DFT-LDA predicts that ordered Ga0.5Al0.5As0.25Sb0.75 (space group #160) has an orientationally averaged effective hole mass (harmonic average) of 0.106 mₑ, a Voigt–Reuss–Hill shear modulus of 35.45 GPa, an isotropic Young's modulus in the Voigt–Reuss–Hill (VRH) scheme of 88.80 GPa, a c11 of 113.1 GPa and a c12 of 36.18 GPa.
DFT (PBEsol) gives ordered Ge0.5Si0.5O2 (space group #12) (at p = 1.5 GPa) an orientationally averaged effective hole mass (harmonic average) of 1.253 mₑ.
DFT (PBEsol) gives cadmium indium scandium oxide (Cd3InScO6) (space group #160) an orientationally averaged effective hole mass (harmonic average) of 1.129 mₑ.
r2SCAN meta-GGA gives LiBiTeO6 (space group #74) (biaxially strained by +0.5% in the (001) plane) an orientationally averaged effective hole mass (harmonic average) of 3.069 mₑ, an elastic strain energy of 0.464 meV per atom and a mean biaxial stress (tension positive) of 0.953 GPa.
DFT (PBE) gives Ti2N2O (space group #36) (remark: doubtful) an orientationally averaged effective hole mass (harmonic average) of 1.806 mₑ.
DFT (PBE) gives Pb3SnTi2O9 (space group P4mm) an orientationally averaged effective hole mass (harmonic average) of 0.709 mₑ.
DFT (PBEsol) gives Cd7S5Se2 (space group #160) (uniaxial [1-100] strain of +1%) an orientationally averaged effective hole mass (harmonic average) of 0.279 mₑ, an elastic strain energy of 0.327 meV per atom and a uniaxial stress (+ tensile, − compressive) of 0.488 GPa.
r²SCAN+D3(BJ) predicts that LiSbS2 (space group P3m1) has an orientationally averaged effective hole mass (harmonic average) of 0.166 mₑ.
DFT-LDA predicts that sodium zinc hafnium oxide (Na2ZnHfO4) (space group #12) (remark: doubtful) has an orientationally averaged effective hole mass (harmonic average) of 1.262 mₑ.
DFT (PBEsol) gives rubidium lutetium fluoride (RbLuF4) (space group #166) (remark: doubtful) an orientationally averaged effective hole mass (harmonic average) of 4.211 mₑ.
r2SCAN meta-GGA gives indium gallium oxide (InGaO3) (space group #161) (uniaxial [0001] strain of +3%) (remark: doubtful) an orientationally averaged effective hole mass (harmonic average) of 1.487 mₑ.
r2SCAN meta-GGA predicts that PbB2SnO6 (space group #148) has an orientationally averaged effective hole mass (harmonic average) of 1.880 mₑ.
rev-vdW-DF2 predicts that YIn2Al2N5 (space group Cm) has an orientationally averaged effective hole mass (harmonic average) of 1.539 mₑ.
DFT (PBE) predicts that monoclinic WO3 (space group P21/c) (-0.8% uniaxial strain along [001]) (remark: doubtful: the cells may differ in a second way, such as a distortion that only some of them made, so their differences needn't come from the stated change) has an orientationally averaged effective hole mass (harmonic average) of 1.705 mₑ, an elastic strain energy of -0.159 meV per atom and a uniaxial stress (+ tensile, − compressive) of -0.254 GPa.
DFT (PBE) gives ordered Sn0.25Si0.75O2 (space group #65) an orientationally averaged effective hole mass (harmonic average) of 1.409 mₑ.
DFT (PBE) gives ordered Sc0.75In0.25N (space group #11) (uniaxial [100] strain of +1.5%) an orientationally averaged effective hole mass (harmonic average) of 0.707 mₑ, an elastic strain energy of 2.491 meV per atom and a uniaxial stress (+ tensile, − compressive) of 4.499 GPa.
DFT (PBEsol) gives barium magnesium phosphide (BaMg2P2) (space group #164) (+2.25% (0001) biaxial strain, out-of-plane dimension fixed) an orientationally averaged effective hole mass (harmonic average) of 0.364 mₑ, an elastic strain energy of 9.637 meV per atom and a mean biaxial stress (tension positive) of 2.714 GPa.
mBJ gives ordered PbHf0.5Ti0.5O3 (space group #123) an orientationally averaged effective hole mass (harmonic average) of 0.579 mₑ.
PBEsol+D3(BJ) gives ordered Sn0.5Si0.5O2 (space group #5) (at p = 1.5 GPa) (remark: doubtful) an orientationally averaged effective hole mass (harmonic average) of 5.781 mₑ.
vdW-DF-C09 gives barium strontium titanium oxide (Ba2SrTi3O9) (space group #164) an orientationally averaged effective hole mass (harmonic average) of 1.112 mₑ.
DFT-LDA gives a two-dimensional (2D) nanosheet of molybdenum disulphide (MoS2) (remark: doubtful) an orientationally averaged effective hole mass (harmonic average) of 0.553 mₑ.
DFT (PBE) gives indium gallium nitride (InGa2N3) (space group #8) an orientationally averaged effective hole mass (harmonic average) of 0.236 mₑ.
r2SCAN meta-GGA predicts that ordered Cd0.6Mg0.2Zn0.2Se0.2Te0.8 (space group #21) has an orientationally averaged effective hole mass (harmonic average) of 0.271 mₑ.
DFT (PBE) gives open-framework silicon (Si24) (uniaxial [010] strain of -3.6%) an orientationally averaged effective hole mass (harmonic average) of 0.291 mₑ, an elastic strain energy of 15.89 meV per atom and a uniaxial stress (+ tensile, − compressive) of -6.348 GPa. In the lab, unstrained Si (Fd-3m) shows a hole mass of 0.49 m_e (300 K).